Computed values

crystal & functional & remark & result \\
\hline
Ba$_3$P$_4$(110)/palladium diselenide (001) junction & r²SCAN+rVV10 & - & work of interfacial separation 0.71 J m-2; shortest interfacial contact distance 2.40 Å; interface dipole -1.79 eV \\
I-42d CdSnAs2(110) on F-43m CdS(110) & r²SCAN+rVV10 & not checked against measurements & valence-band edge of CdSnAs$_2$ above that of CdS 1.14 eV; conduction-band edge of CdSnAs$_2$ above that of CdS -0.37 eV \\
palladium(100)/aluminum antimonide (100) junction & r²SCAN+rVV10 & - & shortest interfacial contact distance 2.36 Å; interface dipole -0.03 eV \\
I4/mmm TiAl3(112) on Pnnm PtO2(010) & r²SCAN+rVV10 with HSE06 band edges & this method failed a lab check: a barrier's change between two metals on one substrate & electron injection barrier 0.89 eV; hole injection barrier 1.22 eV \\
gadolinium scandate (100)/germanium selenide (001) interface & r²SCAN+rVV10 with HSE06 band edges & 4f levels left out & valence-band edge of GdScO$_3$ above that of GeSe -2.50 eV; conduction-band edge of GdScO$_3$ above that of GeSe 2.45 eV \\
tungsten(110) on top of wurtzite-structured beryllium oxide (11$\bar{2}$0) & r²SCAN+rVV10 & - & film–substrate separation 2.20 Å \\
Pm-3m RuAl(111) on I4/mcm TlInTe2(100) & r²SCAN+rVV10 & this method failed a lab check: work of separation & work of interfacial separation 2.46 J m-2 \\
CuMnAs(001)/barium hexafluorotitanate (10$\bar{1}$0) & r²SCAN+rVV10 with HSE06 band edges & this method failed a lab check: a barrier's change between two metals on one substrate & electron injection barrier 0.62 eV; hole injection barrier 6.02 eV \\
Ge/Si0.5625Ge0.3125Sn0.125 on Si0.25Ge0.75(001) & HSE06 + spin-orbit coupling & - & conduction-band edge of Si$_{0.5625}$Ge$_{0.3125}$Sn$_{0.125}$ above that of Ge -0.189 eV; valence-band edge of Ge above that of Si$_{0.5625}$Ge$_{0.3125}$Sn$_{0.125}$ 0.300 eV; theoretical band gap of Ge 0.704 eV; theoretical band gap of Si$_{0.5625}$Ge$_{0.3125}$Sn$_{0.125}$ 0.814 eV \\
yttrium oxyfluoride (0001)/tellurium trioxide (0001) junction & r²SCAN+rVV10 & - & work of interfacial separation 0.63 J m-2; shortest interfacial contact distance 1.90 Å; interface dipole -1.34 eV \\
pentatungsten trisilicide/silicon(111), with interfacial Mo & DFT-r2SCAN & - & interfacial energy 1.16 J m-2 \\
Pd$_7$Se$_4$(010)/BaMg$_2$P$_2$(10$\bar{1}$1) junction & r²SCAN+rVV10 & - & shortest interfacial contact distance 2.32 Å; interface dipole 1.34 eV \\